DFT results

strained cells' stresses (r2SCAN+rVV10) run on Ga₂Sr₃As₄ (C2/c, #15) finished: longitudinal (P-wave) modulus fed into AMSET = 88 GPa
strained cells' stresses (r2SCAN) run on Lu₂CaO₄ (Pnma, #62) finished: longitudinal (P-wave) modulus fed into AMSET = 226 GPa
strained cells' stresses (r2SCAN) run on ScBi₃S₆ (R-3, #148) finished: longitudinal (P-wave) modulus fed into AMSET = 71 GPa
strained cells' stresses (r2SCAN+rVV10) run on Mg₄RbP₃ (P4/mmm, #123) finished: longitudinal (P-wave) modulus fed into AMSET = 60 GPa
strained cells' stresses (r2SCAN) run on Ag2Ga2TeS3 (C2) finished: longitudinal (P-wave) modulus fed into AMSET = 83 GPa
strained cells' stresses (r2SCAN) run on CBTS (BaCu₂SnS₄) (P3₁21, #152), temperature: 900, bands: hse06, carriers: holes, doping: 19 finished: longitudinal (P-wave) modulus fed into AMSET = 96 GPa
strained cells' stresses (r2SCAN) run on HfSnO4 (P2/c), temperature: 600, bands: hse06, carriers: electrons, doping: 19 finished: longitudinal (P-wave) modulus fed into AMSET = 316 GPa
strained cells' stresses (r2SCAN+rVV10) run on TaBa₃Sb₃O (Pnma, #62) finished: longitudinal (P-wave) modulus fed into AMSET = 40 GPa
strained cells' stresses (r2SCAN+rVV10) run on ZnAg₂SiTe₄ (I-4, #82), temperature: 600, bands: hse06, carriers: holes, doping: 19 finished: longitudinal (P-wave) modulus fed into AMSET = 73 GPa
strained cells' stresses (r2SCAN+rVV10) run on ZnCuAgSiTe₄ (I-4, #82), temperature: 600, bands: hse06, carriers: holes, doping: 19 finished: longitudinal (P-wave) modulus fed into AMSET = 85 GPa
strained cells' stresses (r2SCAN) run on Cu2InGaTeS3 (P1) finished: longitudinal (P-wave) modulus fed into AMSET = 107 GPa
strained cells' stresses (r2SCAN) run on Zn₂MgSe₃ (Cc, #9) finished: longitudinal (P-wave) modulus fed into AMSET = 92 GPa
strained cells' stresses (r2SCAN+rVV10) run on sulvanite-type copper vanadium telluride, temperature: 600, carriers: electrons, doping: 19 finished: longitudinal (P-wave) modulus fed into AMSET = 67 GPa
r²SCAN run on SnRhTa (F-43m, #216), temperature: 600, carriers: holes, doping: 19 finished: longitudinal (P-wave) modulus fed into AMSET = 283 GPa
strained cells' stresses (r2SCAN+rVV10) run on Al₅AgTe₈ (P-42m, #111) finished: longitudinal (P-wave) modulus fed into AMSET = 59 GPa
strained cells' stresses (r2SCAN) run on LiSi₂N₃ (Cmc2₁, #36) finished: longitudinal (P-wave) modulus fed into AMSET = 351 GPa
strained cells' stresses (r2SCAN+rVV10) run on GaCdAgTe₃ (Cc, #9), temperature: 300, bands: hse06, carriers: electrons, doping: 19 finished: longitudinal (P-wave) modulus fed into AMSET = 67 GPa
strained cells' stresses (r2SCAN+rVV10) run on CaCd2Se3 (Imm2) finished: longitudinal (P-wave) modulus fed into AMSET = 58 GPa
strained cells' stresses (r2SCAN+rVV10) run on Ag2InAlSe4 (I-4) finished: longitudinal (P-wave) modulus fed into AMSET = 76 GPa
strained cells' stresses (r2SCAN) run on Sr₃IrC₃N₃ (P6₃/m, #176) finished: longitudinal (P-wave) modulus fed into AMSET = 95 GPa
strained cells' stresses (r2SCAN+rVV10) run on ZnBa₃O₄ (R-3c, #167), temperature: 900, bands: hse06, carriers: holes, doping: 19 finished: longitudinal (P-wave) modulus fed into AMSET = 129 GPa
strained cells' stresses (r2SCAN+rVV10) run on arsenopyrite-type RuSbTe (P2₁/c, #14) finished: longitudinal (P-wave) modulus fed into AMSET = 234 GPa
strained cells' stresses (r2SCAN) run on InZn₂NaTe₄ (I-42m, #121) finished: longitudinal (P-wave) modulus fed into AMSET = 52 GPa
strained cells' stresses (r2SCAN+rVV10) run on Ir₂CaP₂ (P3₂21, #154), temperature: 600, carriers: electrons, doping: 19 finished: longitudinal (P-wave) modulus fed into AMSET = 229 GPa